First-principles data

[rev-vdW-DF2] CHC adlayer on Si-terminated Mo5Si3(110), surface cell area 1.01 nm² (remark: not checked against measurements; the surface itself rearranges): adlayer formation energy per adsorbate at 7.0/nm², with gaseous CH4 and H2 as reference states = 3.34 eV, adlayer formation energy per adsorbate at 8.0/nm², with gaseous CH4 and H2 as reference states = 3.43 eV, adlayer formation energy per adsorbate at 9.0/nm², with gaseous CH4 and H2 as reference states = 3.57 eV, adlayer formation energy per adsorbate at 9.9/nm², with gaseous CH4 and H2 as reference states = 3.67 eV, adlayer formation energy per adsorbate at 11.9/nm², with gaseous CH4 and H2 as reference states = 3.87 eV
[RPBE//rev-vdW-DF2] Ir(111) with adsorbed cyclo-CH(O)CHCHCHCHCH (remark: the same calculation in rev-vdW-DF2 missed its lab check): formation energy referenced to gas-phase H2O, CH4 and H2 = 7.78 eV
[r2SCAN] low-density a-InGaZnO4 (ρ = 5.53 g/cm³), Ga atom (bonded to 5 O; to 4 O without the defect; 2.60 Å from the defect) at interstitial H (charge -1; as a hydroxyl; nearest metals Ga at 2.6 Å, Ga at 2.7 Å, Zn at 2.8 Å, In at 2.9 Å and In at 3.0 Å) (remark: such values missed their lab check; a learned potential made the glass; metals trap two of the electrons, and in HSE06 such forms are almost never as stable as charge +1; includes a lasting rearrangement of the glass): ⁷¹Ga quadrupolar coupling constant C_Q = -17.1 MHz, EFG asymmetry parameter η = 0.64
[r2SCAN+rVV10] initially clean Al(111) after adsorption of 29.0 F atoms per nm², 0.83 nm² surface cell (remark: a rebuilt layer, which a real surface needn't reach; this method missed its lab check on level shifts): electron work function = 4.07 eV, shift in work function (ΔΦ) caused by the surface modification = -0.11 eV
[harmonic transition-state theory on rev-vdW-DF2] reaction Al(Me-amd)(CH3)2* → Al(Me-amd)(CH3)* + CH3* on Ru(10-11), Me-amd: N,N'-dimethylacetamidinate (remark: this method missed its lab check on barriers; the saddle is mainly another motion than the bond's breaking): lg(k_fwd/s⁻¹) at 200 °C = 11.7, lg(k_fwd/s⁻¹) at 300 °C = 11.8, lg(k_fwd/s⁻¹) at 400 °C = 11.9, base-10 logarithm of the per-site reverse rate constant in s⁻¹ at 300 °C and unit coverages = 3.2, log10 of the reactive uptake coefficient per gas-surface collision at T = 300 °C = 0.0
[HSE06 on r2SCAN geometries] heavily tantalum-doped β-Ga2O3 (C2/m) with dopants occupying 8.33% of the gallium sites (3.2×10²¹ atoms/cm³), ordered array of neutral impurities, 6 nearest-neighbor O, pure host's r2SCAN lattice, spin-orbit coupling neglected (remark: not checked against measurements; dopant states pin the Fermi level, so the carrier count is an estimate): percentage contribution of tantalum to the conduction band minimum (CBM) = 14 %, CBM spin splitting (minority − majority) = -0.110 eV
[r2SCAN] orthorhombic titanium monosilicide (Pnma), free-standing 0.73 nm thick (010) film, d = 4 ML, current parallel to [001], T = 300 K (remark: not checked against measurements): Sharvin conductance per width G_Sh/W at a Fermi-level offset of -0.2 eV = 3.66 G₀/nm, Sharvin conductance per width G_Sh/W at a Fermi-level offset of -0.1 eV = 3.66 G₀/nm, Sharvin conductance per width G_Sh/W at a Fermi-level offset of +0.1 eV = 3.75 G₀/nm, Sharvin conductance per width G_Sh/W at a Fermi-level offset of +0.2 eV = 4.39 G₀/nm
[PBEsol] tetragonal (P42/nmc) phase of ZrO2 doped with Sc on 6.25% of cation sites, with 1.56% of the O sites vacant for charge compensation, epitaxial constraint: polar phase (111), biaxial strain 0%, orientation of lowest energy for this phase, 1 SQS, Zr30Sc2O63 (remark: the same calculation in r2SCAN+rVV10 missed its lab check): average clamped static dielectric constant = 47.5, static permittivity normal to the film at fixed strain, with its fourfold axis at about 55° to the film's normal = 46.0, lowest eigenvalue of the clamped static dielectric tensor = 20.8, intermediate principal value of the clamped static dielectric tensor = 60.8, maximum principal value of the clamped static dielectric tensor (constant strain) = 61.1